crystal & space group & theory & formation energy [eV per atom] \\
\hline
Ni-Ta-Nb-Ru compound NiTa$_{3}$Nb$_{2}$Ru$_{6}$ & P4mm, no. 99 & HSE & -0.40 \\